Relaxed structures from a DFT study of B on Mg's site next to Li on Mg's site in MgO (Fm-3m)

They can include metastable forms, forms that only their symmetry keeps from distorting, and reference structures, such as a clean host or a free molecule. Many lattices were held, and may come from another functional. Learned potentials proposed many of the starting structures, and made any amorphous part.

A supercell with the defect (1 B, 1 Li, 78 Mg and 80 O atoms, charge -1, net moment 1 μB), relaxed in HSE06:
160
Lattice="4.2038 8.4076 -8.4076 8.4076 8.4076 4.2038 8.4076 -8.4076 4.2038" pbc="T T T"
Mg 4.116 6.346 -6.321
O 6.264 6.31 -6.337
Mg 6.265 8.407 -6.331
O 8.405 8.399 -6.304
Mg 8.41 10.508 -6.293
O 12.392 14.802 -4.306
O 8.445 2.064 -4.213
Mg 10.556 2.112 -4.214
O 2.107 4.19 -4.17
Mg 4.19 4.216 -4.208
O 6.31 4.198 -4.21
Mg 8.406 4.195 -4.212
O 10.5 4.208 -4.207
O 4.221 6.3 -4.162
Mg 6.287 6.308 -4.214
O 8.393 6.299 -4.212
Mg 10.503 6.303 -4.208
O 12.605 6.303 -4.203
O 6.302 8.402 -4.199
Mg 8.39 8.404 -4.212
O 10.505 8.389 -4.203
Mg 12.615 8.401 -4.201
O 8.385 10.484 -4.205
Mg 10.498 10.457 -4.195
O 10.505 12.415 -4.202
Mg 12.52 12.619 -4.211
Mg 10.506 12.681 -2.164
Mg 10.548 -0.087 -2.118
O 8.431 -0.009 -2.123
O 2.115 2.11 -2.096
Mg 4.208 2.107 -2.095
O 6.317 2.106 -2.098
Mg 8.423 2.075 -2.116
O 10.511 2.063 -2.135
Mg 12.608 2.062 -2.127
O 14.714 2.104 -2.105
O 4.22 4.208 -2.081
Mg 6.31 4.199 -2.103
O 8.408 4.193 -2.107
Mg 10.51 4.191 -2.107
O 12.598 4.201 -2.099
Mg 14.712 4.203 -2.086
O 6.315 6.303 -2.099
Mg 8.409 6.302 -2.114
O 10.502 6.3 -2.106
Mg 12.605 6.301 -2.106
O 14.686 6.307 -2.115
O 8.406 8.402 -2.105
Mg 10.51 8.408 -2.1
O 12.608 8.404 -2.104
Mg 14.706 8.406 -2.095
Mg 8.418 10.528 -2.117
O 10.51 10.487 -2.085
Mg 12.595 10.519 -2.108
O 14.71 10.518 -2.104
Mg 16.811 10.507 -2.097
O 12.602 12.637 -2.122
Mg 14.686 12.628 -2.116
O 16.804 12.613 -2.105
O 12.607 -0.003 -2.049
Mg 16.816 6.317 -2.011
B 19.354 6.746 -0.377
O 19.003 8.192 -0.102
Mg 6.314 -2.103 -0.01
O 8.389 -2.102 0.031
O 2.147 0.001 -0.005
Mg 4.208 0.009 0.001
O 6.311 -0.001 -0.007
Mg 8.42 -0.018 -0.005
O 10.505 0.014 0.042
Mg 12.605 -0.005 0.008
Li 0.086 0.09 -0.014
Mg 2.087 2.085 0.006
O 4.217 2.114 0.008
Mg 6.312 2.102 0.01
O 8.411 2.098 -0.004
Mg 10.51 2.083 -0.004
O 12.601 2.1 0.008
Mg 14.712 2.106 -0.004
Mg 4.217 4.209 0.028
O 6.318 4.238 0.039
Mg 8.406 4.195 0.005
O 10.5 4.197 -0.004
Mg 12.602 4.186 -0.002
O 14.682 4.183 0
Mg 16.876 4.267 0.007
Mg 6.322 6.317 -0.038
O 8.405 6.303 -0.011
Mg 10.517 6.308 -0.011
O 12.592 6.303 0.001
Mg 14.659 6.295 0.01
O 16.616 6.303 0.002
Mg 16.82 8.319 -0.009
Mg 8.427 8.433 -0.023
O 10.521 8.406 -0.009
Mg 12.603 8.421 0.002
O 14.687 8.428 -0.003
Mg 10.51 10.526 -0.007
O 12.614 10.524 -0.001
Mg 14.714 10.503 -0.003
Mg 10.506 -2.109 0.058
Mg 16.883 6.303 2.039
Mg 8.47 6.359 2.049
O 8.433 8.438 2.008
Mg 6.31 -4.198 2.096
O 8.408 -4.199 2.106
Mg 10.516 -4.211 2.118
Mg 4.194 -2.097 2.095
O 6.295 -2.105 2.105
Mg 8.403 -2.105 2.11
O 10.521 -2.103 2.136
Mg 12.621 -2.103 2.115
Mg 6.304 -0.009 2.095
O 8.408 -0.007 2.111
Mg 10.51 0.004 2.116
O 12.615 0 2.121
Mg 14.714 0.01 2.093
O 6.31 2.074 2.086
Mg 8.403 2.093 2.108
O 10.505 2.109 2.114
Mg 12.608 2.106 2.105
O 14.708 2.105 2.106
O 4.228 4.226 2.114
O 8.404 4.218 2.101
Mg 10.497 4.203 2.11
O 12.595 4.205 2.109
Mg 14.719 4.217 2.09
O 16.814 4.21 2.1
O 10.508 6.311 2.105
Mg 12.607 6.312 2.109
O 14.684 6.307 2.12
Mg 10.493 8.431 2.118
O 12.613 8.415 2.099
Mg 14.719 8.395 2.095
Mg 6.317 4.201 2.191
O 18.915 6.304 2.303
O 6.413 6.415 2.32
O 8.406 -6.259 4.198
Mg 8.415 -4.203 4.208
O 10.524 -4.197 4.216
Mg 10.519 -2.105 4.224
O 10.518 -0.003 4.212
Mg 12.611 0.001 4.217
O 14.714 -0.001 4.195
O 8.423 2.076 4.204
Mg 10.495 2.111 4.209
O 12.604 2.111 4.21
Mg 14.72 2.123 4.189
O 16.812 2.119 4.19
O 10.465 4.246 4.2
Mg 12.603 4.214 4.204
O 14.707 4.204 4.205
Mg 16.83 4.216 4.198
O 12.607 6.304 4.208
Mg 10.515 6.356 4.197
O 12.655 -2.096 4.25
O 12.626 0.002 6.307
Mg 14.765 0.068 6.253
O 14.715 2.109 6.307
Mg 16.835 2.091 6.32
